Computed values

At the HSE06 level, Ba3Sr3S2Te2Se2 [P2/m] shows a calculated electronic band gap of 2.55 eV. At the r2SCAN+D3(BJ) level, tetragonal BiLaO<sub>2</sub>I<sub>2</sub> [P4mm] shows a calculated electronic band gap of 1.95 eV. According to HSE06, a (0001)-oriented rhombohedral Rh<sub>3</sub>Ta surface [R-3m] (slab thickness = 11.0 Å) has a calculated electronic band gap of 0.00 eV. At the HSE06+D3(BJ) level, triclinic Au<sub>2</sub>N<sub>4</sub>TeSe [P1] shows a calculated electronic band gap of 1.63 eV. At the HSE06 level, a (100) film of TlHgCl (roughly 9 angstroms thick, using the ordered phase's crystallographic axes, outermost chlorine atoms replaced by fluorine) shows a calculated electronic band gap of 1.50 eV. At the r2SCAN level, Au4In4Sn3Bi [Pm] shows a calculated electronic band gap of 0.00 eV. According to HSE06, Ca2Pd6Si [R-3m] has a calculated electronic band gap of 0.00 eV. At the HSE06 level, cubic CdCa<sub>2</sub>Si [Fm-3m] shows a calculated electronic band gap of 0.00 eV.